Computed values

Within DFT-r2SCAN, Mg7In2 (P-31m, #162) is found to have a hyperbolic bandwidth of 0.00 eV and a mean ε2 over 800–2500 nm (interband only, no Drude term) of 64.